crystal & symmetry & case & functional & remark & harmonic mean of the directional hole effective masses [m₀] \\
\hline
B1 SrSe & - & -1.2% axial strain in the [001] direction & revPBE & - & 0.429 \\
Al2SiGeO7 & Cm & - & mBJ & doubtful & 2.371 \\